Computed values

Compound, Case, Functional, Remark, Result
a free-standing (010) film of 6 cation layers cut from polar orthorhombic (Pca21) ZrO2, "polar axis c, with 2 HF taken up on each face per 27 Å² cell", r²SCAN+rVV10, not checked against measurements; sensitive to the arrangement of H, percent change in the distance between cation planes 1 and 2 with respect to the bulk (counting from the side with the higher vacuum level) 5.3 %; percent change in the distance between cation planes 2 and 3 with respect to the bulk (counting from the side with the higher vacuum level) -0.9 %; percent change in the distance between cation planes 3 and 4 with respect to the bulk (counting from the side with the higher vacuum level) 1.4 %; percent change in the distance between cation planes 4 and 5 with respect to the bulk (counting from the side with the higher vacuum level) -1.1 %; percent change in the distance between cation planes 5 and 6 with respect to the bulk (counting from the side with the higher vacuum level) 6.0 %
freestanding (001)-oriented tetragonal Hf0.5Zr0.5O2 (P42/nmc) thin film with a thickness of 5 cation layers, "indices based on a 3.6 × 3.6 × 5.2 Å unit cell, layered Hf/Zr ordering, bare surfaces", r²SCAN+rVV10, this method missed its lab check, "interlayer relaxation between cation layers 1 and 2 relative to the bulk (numbered from the surface, averaged over both faces) 1.9 %; interlayer relaxation between cation layers 2 and 3 relative to the bulk (numbered from the surface, averaged over both faces) 1.1 %"
freestanding HfO2 thin film with (111) surfaces and 5 cation layers derived from the cubic P-43m structure, "at -6% biaxial strain, bare, held to its symmetry", r²SCAN+rVV10, this method missed its lab check; keeps its phase only while its symmetry is held, interlayer relaxation between cation layers 1 and 2 relative to the bulk (numbered from the positive polar surface) -4.8 %; interlayer relaxation between cation layers 2 and 3 relative to the bulk (numbered from the positive polar surface) -2.2 %; interlayer relaxation between cation layers 3 and 4 relative to the bulk (numbered from the positive polar surface) -2.3 %; interlayer relaxation between cation layers 4 and 5 relative to the bulk (numbered from the positive polar surface) -2.5 %